DFT (r2SCAN) gives Li4SmEr3Se8 in R-3m an energy of formation of -1.95 eV per atom.
r2SCAN+rVV10 gives Rb4AuICl2 in P2/m an energy of formation of -1.59 eV per atom.
DFT (r2SCAN) predicts that Ag8Au2Ga in C2/m has an energy of formation of -0.03 eV per atom.
DFT (r2SCAN) gives CrNi14Rh in Amm2 an energy of formation of 0.04 eV per atom.
r2SCAN+rVV10 gives Y4C2Se in R-3m an energy of formation of -0.98 eV per atom.
DFT (r2SCAN) gives Pd6ZnAl5 in Immm an energy of formation of -0.85 eV per atom.
DFT (r2SCAN) predicts that Y2PdSe in Cmcm has an energy of formation of -1.47 eV per atom.
DFT (r2SCAN) gives Na2LiB5P2O14 in P21/m an energy of formation of -2.54 eV per atom.